DFT results

* SiGe (P3m1), +0.5% uniaxial strain along [1-100]: Tersoff (force field) energy relative to the unstrained cell 0.242 meV/atom, uniaxial stress, positive in tension 0.727 GPa
* Ti2WHfO8 (C222), +3% biaxial strain parallel to (001): r²SCAN net moment 0.17 μB per atom